HSE06 gives CaTeF6 (C2/m) (remark: doubtful) an electron effective mass of 1.11 electron masses.